4H-silicon carbide, substitutional Zn impurity at the Si site, at a hexagonal (h) Si lattice site, total spin moment 3 μB in the +1 charge state and 2 μB in the 0 charge state by HISS (remark: the spin is unsure) -> total mass-weighted distortion ΔQ (+1/0) 1.21 amu^½ Å, maximum ionic displacement between the +1 and 0 charge states 0.12 Å
In vacancy near the interface of HfO2 on an In-terminated InAs(001) surface, 6.7 Å into the InAs from interface 2, the lower cation-terminated (001) face of InAs against HfO2, at a site bonded to 4 As by HSE06 (remark: one site in one model; the defect moves or rebonds away from this site; this method missed its lab check) -> defect transition level (+3/+1) above EV of InAs 0.12 eV, conduction band minimum of InAs minus the (+3/+1) charge transition level 0.12 eV, ε(+3/+1) − E_VBM, a-HfO2 2.20 eV, trap level (+3/+1) below EC of a-HfO2 3.35 eV
silylation channel of the gas-phase SiBr4 + Si2Cl6 reaction leading to SiBr3SiCl3 + SiBrCl3 by ωB97X-D3(BJ) -> activation entropy at 298 K and 1 bar relative to the separated reactants on the singlet surface -180.8 J/(mol K), ZPE contribution to ΔH‡ relative to the separated reactants on the singlet surface 0.0 kJ mol⁻¹
amorphous Ga-Zn mixed oxide with a molar Ga-to-Zn ratio of 1:1, O atom (bonded to 2 Ga and 1 Zn at 1.83 to 2.02 Å), quenched structure 7, no defects by r²SCAN with semicore states (remark: such values missed their lab check; a learned potential made the glass) -> ¹⁷O quadrupole coupling C_Q (eQV_zz/h) 2.65 MHz
ferroelectric o-phase (Pca21) ZrO2 (001) layer between two grounded B-terminated TiB2 (0001) contacts, 8 cation layers thick, AlB2-type TiB2 strained to match the film, abrupt interfaces, single domain, polarization referenced to cubic fluorite by RPBE on r²SCAN+rVV10 geometries (remark: the same calculation in r2SCAN+rVV10 missed its lab check; includes any change in the interface's bonding) -> ferroelectric modulation of the electron barrier height (polarisation away from minus towards the electrode) -0.66 eV
CuCl on the θ-CuAl2(101) surface terminated by Al and Cu by rev-vdW-DF2 (remark: this method missed its lab check on binding energies) -> G_ads (harmonic), 10 Pa, 200 °C -2.29 eV, G_ads (harmonic), 10 Pa, 300 °C -2.05 eV, G_ads (harmonic), 10 Pa, 400 °C -1.82 eV
a-InGaZnO4 model prepared by cooling at 270 K/ps, In atom (bonded to 6 O; 3.53 Å from the defect) (the higher in coupling of 2 such) at an O vacancy with one H 2.7 Å away (charge -1; as H on metal; the missing O was bonded to 1 In, 1 Ga and 1 Zn; the metals nearest to the vacant site are In at 1.3 Å, Ga at 1.6 Å, Zn at 2.7 Å, In at 3.1 Å and Ga at 3.4 Å) by HSE06 on r²SCAN geometries (remark: such values missed their lab check, which had only other elements; a learned potential made the glass; metals trap two of the electrons, and in HSE06 such forms are almost never as stable as charge +1; the sign means little, as η is near 1) -> quadrupole coupling constant C_Q of ¹¹⁵In -201 MHz
amorphous In-Ga-Zn-O (In:Ga:Zn = 2:3:1), O atom (bonded to 2 Ga and 1 Zn at 1.84 to 2.03 Å), quenched structure 5, no defects by LAK on r²SCAN geometries (remark: such values missed their lab check; a learned potential made the glass) -> ¹⁷O quadrupole coupling C_Q (eQV_zz/h) 6.02 MHz